Computed values

TM predicts that a (1 0 0) slab of Au<sub>2</sub>CaSi<sub>2</sub> in I4/mmm (thickness t = 12.9 Å) has a calculated E<sub>g</sub> of 0.00 eV.
HSE06 predicts that the (11-20) surface of CdHgS2 in P3m1 (10.4 Å film) (remark: doubtful: it includes the strain energy of another functional's geometry) has a surface formation energy of 0.27 J/m2.